When Nb$_{5}$Mo$_{3}$ [Pmm2] is calculated with PET-OMat-S (machine-learned potential), the bulk modulus K is 199 GPa.
When Sc$_{2}$Ru$_{3}$Sn [Cmmm] is calculated with PET-MAD-S 1.6 (machine-learned potential), the bulk modulus K is 148 GPa.
When Sr2CuAl [R3m] is calculated with DFT (PBEsol), the bulk modulus K is 20 GPa.
We ran DFT (PBEsol) on YRuIn$_{5}$ [P4/mmm] and found that its bulk modulus K is 82 GPa.